In2Ga6P7As in Cm, no. 8, neutral indium vacancy (V_In) (next to 4 P), 32-atom cell, chemical potentials of the pure elements; DFT (LDA) (remark: doubtful: it includes the strain energy of another functional's geometry); E_f: 3.75 eV
SnGe6 in R-3m, no. 166, neutral germanium antisite on the tin site (Ge_Sn), Ge-rich environment, 42 atoms per supercell; DFT-PBEsol; E_f: 0.00 eV
MnGa4Al in I4/mcm, no. 140, neutral interstitial hydrogen (H_i), 24-atom cell, chemical potentials of the pure elements; MS1 (remark: doubtful: it includes the strain energy of another functional's geometry); E_f: 0.50 eV
CaCuSb in P63/mmc, no. 194, neutral antimony vacancy (V_Sb), 24-atom cell, chemical potentials of the pure elements; optB88-vdW; E_f: 3.01 eV
NbW6Mo5 in Immm, no. 71, neutral tungsten vacancy (V_W) (next to 6 Mo and 2 Nb), 24-atom cell, chemical potentials of the pure elements; PET-OMat-S (machine-learned potential); E_f: 3.07 eV
Nb4Pd5 in I4/mmm, no. 139, neutral palladium vacancy (V_Pd) (next to 4 Nb and 8 Pd), Pd-rich environment, 27 atoms per supercell; PET-MAD-S 1.6 (machine-learned potential); E_f: 1.92 eV
Mn2CuAs2O8 in P-1, no. 2, neutral oxygen vacancy (V_O) (site 2 of 4), 26-atom cell, chemical potentials of the pure elements; DFT-PBEsol; E_f: 2.29 eV
Re3P4 in P-1, no. 2, neutral rhenium vacancy (V_Re) (6-fold site), Re-rich environment, 35 atoms per supercell; DFT-HSE06 (remark: doubtful: it includes the strain energy of another functional's geometry); E_f: 2.14 eV
HfZr2B6 in P-31m, no. 162, neutral zirconium vacancy (V_Zr), 27-atom cell, chemical potentials of the pure elements; SG4 (remark: doubtful: it includes the strain energy of another functional's geometry); E_f: 6.42 eV
VRuCoSi3 in R3m, no. 160, neutral ruthenium antisite on the cobalt site (Ru_Co), 24-atom cell, chemical potentials of the pure elements; DFT-PBEsol; E_f: 0.55 eV
ZrCu5Al7 in C2, no. 5, neutral aluminum antisite on the copper site (Al_Cu) (next to 6 Al and 4 Cu), 26-atom cell, chemical potentials of the pure elements; DFT-PBEsol; E_f: 0.69 eV
YNiGe in Pnma, no. 62, neutral germanium vacancy (V_Ge), 24-atom cell, chemical potentials of the pure elements; DFT-r2SCAN; E_f: 2.97 eV